formula	symmetry	theory	result
CaLa₃Ni intermetallic	C2/m, No. 12	r2SCAN meta-GGA	La 5d electron count per atom (filled states) 2.4; normalized first moment of the occupied La 5d projected density of states about EF -1.15 eV; La 4f electron count per atom (filled states) 0.1; normalized first moment of the occupied La 4f projected density of states about EF -1.12 eV; Ni 3d electron count per atom (filled states) 8.8; normalized first moment of the occupied Ni 3d projected density of states about EF -2.06 eV
Pt₅Sn intermetallic	R32, No. 155	r2SCAN meta-GGA	Pt 5d electron count per atom (filled states) 9.0; normalized first moment of the occupied Pt 5d projected density of states about EF -3.25 eV; Sn 5s electron count per atom (filled states) 1.3; normalized first moment of the occupied Sn 5s projected density of states about EF -8.86 eV; Sn 5p electron count per atom (filled states) 2.6; normalized first moment of the occupied Sn 5p projected density of states about EF -5.11 eV
ErNi₉In₂ intermetallic	P4/mbm, No. 127	r2SCAN meta-GGA	Er 5d electron count per atom (filled states) 2.3; normalized first moment of the occupied Er 5d projected density of states about EF -2.86 eV; Ni 3d electron count per atom (filled states) 8.8; normalized first moment of the occupied Ni 3d projected density of states about EF -2.13 eV; In 5s electron count per atom (filled states) 1.2; normalized first moment of the occupied In 5s projected density of states about EF -6.85 eV
nickel chromium telluride (NiCrTe₃)	R3̄, No. 148	r2SCAN meta-GGA	Ni 3d electron count per atom (filled states) 8.7; normalized first moment of the occupied Ni 3d projected density of states about EF -2.65 eV; Cr 3d electron count per atom (filled states) 4.9; normalized first moment of the occupied Cr 3d projected density of states about EF -2.25 eV; Te 5s electron count per atom (filled states) 1.8; normalized first moment of the occupied Te 5s projected density of states about EF -11.55 eV
FePd₃Pt₄ intermetallic	I4/mmm, No. 139	r2SCAN meta-GGA	Fe 3d electron count per atom (filled states) 6.3; normalized first moment of the occupied Fe 3d projected density of states about EF -4.11 eV; Pd 4d electron count per atom (filled states) 9.2; normalized first moment of the occupied Pd 4d projected density of states about EF -2.95 eV; Pt 5d electron count per atom (filled states) 9.0; normalized first moment of the occupied Pt 5d projected density of states about EF -3.29 eV
Au₆Zn intermetallic	P4/mmm, No. 123	r2SCAN meta-GGA	Au 5d electron count per atom (filled states) 9.8; normalized first moment of the occupied Au 5d projected density of states about EF -4.33 eV; Zn 3d electron count per atom (filled states) 10; normalized first moment of the occupied Zn 3d projected density of states about EF -7.82 eV
silver gold phosphide (AgAuP₃)	C2/m, No. 12	r2SCAN meta-GGA	Ag 4d electron count per atom (filled states) 9.8; silver 4d band centre (filled states only, valence band top at zero) -4.62 eV; Au 5d electron count per atom (filled states) 9.6; gold 5d band centre (filled states only, valence band top at zero) -4.30 eV; P 3p electron count per atom (filled states) 3.5; phosphorus 3p band centre (filled states only, valence band top at zero) -4.63 eV
LaCoGeSi2	I4mm	r2SCAN meta-GGA	La 5d electron count per atom (filled states) 2.4; normalized first moment of the occupied La 5d projected density of states about EF -3.45 eV; La 4f electron count per atom (filled states) 0.2; normalized first moment of the occupied La 4f projected density of states about EF -1.90 eV; Co 3d electron count per atom (filled states) 8.0; normalized first moment of the occupied Co 3d projected density of states about EF -2.02 eV
Nb3BP	Cmcm	r2SCAN meta-GGA	Nb 4d electron count per atom (filled states) 4.2; normalized first moment of the occupied Nb 4d projected density of states about EF -2.98 eV; B 2p electron count per atom (filled states) 2.4; normalized first moment of the occupied B 2p projected density of states about EF -3.25 eV; P 3p electron count per atom (filled states) 3.5; normalized first moment of the occupied P 3p projected density of states about EF -4.93 eV
RbBeCl3	Cmc21	r2SCAN+rVV10	Rb 4p electron count per atom (filled states) 6.0; rubidium 4p band centre (filled states only, valence band top at zero) -8.48 eV; Cl 3p electron count per atom (filled states) 5.5; chlorine 3p band centre (filled states only, valence band top at zero) -1.41 eV
NiZr6N3	P21/m	r2SCAN meta-GGA	Ni 3d electron count per atom (filled states) 8.8; normalized first moment of the occupied Ni 3d projected density of states about EF -2.09 eV; Zr 4d electron count per atom (filled states) 2.8; normalized first moment of the occupied Zr 4d projected density of states about EF -2.37 eV; N 2p electron count per atom (filled states) 4.1; normalized first moment of the occupied N 2p projected density of states about EF -4.91 eV
cesium strontium indium bromide (CsSrInBr₆)	P312, No. 149	r2SCAN+rVV10	Cs 5p electron count per atom (filled states) 6.0; cesium 5p band centre (filled states only, valence band top at zero) -6.22 eV; In 5s electron count per atom (filled states) 0.9; indium 5s band centre (filled states only, valence band top at zero) -5.13 eV; In 5p electron count per atom (filled states) 1.5; Br 4p electron count per atom (filled states) 5.6